Computed values

Formula & Space group & Case & Method & Remark & Initial-state P 2p binding-energy shift from the perfect crystal (mean over 3 atoms 4.6 Å from the defect's centre) [eV] \\
\hline
zinc-blende GaP & F-43m & N on P's site next to interstitial H, charge -1 & r2SCAN & such values missed their lab check, which had only other elements; one k-point can split like atoms by about 0.3 eV & -0.27 \\